Compound	Case	Method	Remark	Result
Nb(110) on MoN(10−10) (δ-MoN structure)	-	r2SCAN+rVV10	this method failed its lab check	work of separation 4.18 J m⁻²; W_ad (capped at 2γ_metal) 4.18 J m⁻²; contact angle 47 °
silicon(001)/Rh2Si interface, with Ga segregated at the interface	-	r2SCAN with HSE06 band edges	this method failed its lab check	Schottky barrier to the conduction band 0.65 eV; Schottky barrier to the valence band 0.47 eV
Mo_Ni substitutional defect at the NiSi0.5Ge0.5(10-1)/Si0.5Ge0.5(111) heterointerface	areal density 1.88 × 10¹⁴ cm⁻²	hybrid DFT (HSE06)	an idealized interface; the same calculation in r2SCAN failed its lab check	barrier height for electrons (Φ_B,n) 0.66 eV; hole Schottky barrier height 0.26 eV
indium nitride (11-20) [P6_3mc] covered by YPd3(110) [Pm-3m]	-	r2SCAN+rVV10	-	minimum distance across the interface d_min 2.09 Å; interface dipole potential step ΔV -0.31 eV
ZrSSe on HfSe2	-	r2SCAN+rVV10	-	interlayer adhesion energy 13.82 meV/Å²; vertical distance between the layers 3.428 Å; potential step due to the interface dipole 0.031 eV
amorphous hafnium oxide/crystalline AlV interface, interfacial oxygen 4.5 nm⁻²	-	DFT (r2SCAN)	a learned potential made the glass; this method failed its lab check	effective work function of the metal on the dielectric 3.981 eV
amorphous zirconia/largely disordered Zr3Al interface, interfacial oxygen 7 nm⁻²	-	r2SCAN with HSE06 band edges	a learned potential made the glass; doubtful	Schottky barrier to the valence band 4.406 eV
lutetium oxide (110) [Ia-3]/cadmium sulfide (110) [F-43m]	-	r2SCAN+rVV10 with HSE06 band edges	-	barrier height for holes going from Lu2O3 to CdS -0.90 eV; barrier height for electrons going from CdS to Lu2O3 2.71 eV